{"compound": "cubic Li6PO5Cl", "space_group": "F-43m", "method": "r2SCAN", "calculated electronic band gap [eV]": 6.41}
{"compound": "monoclinic InTeS", "space_group": "P2_1/c", "method": "HSE06", "calculated electronic band gap [eV]": 0.00}
{"compound": "tetragonal MnK2Cl4Br2", "space_group": "I4/mmm", "system": "uniaxial strain ∥ [001]: +1.2%", "method": "HSE06", "calculated electronic band gap [eV]": 1.34}
{"compound": "GaAlNP", "space_group": "Pmn21", "method": "HSE06+D3(BJ)", "calculated electronic band gap [eV]": 0.60}